Simulation summary

monoclinic ordered Ba0.5Sr0.5BiBS4 in No. 8 by r2SCAN (remark: doubtful: the cell and its end members may not have kept one structure) => alloy formation enthalpy from the C2/m parent compounds BaBiBS4 and SrBiBS4 1.488 meV per atom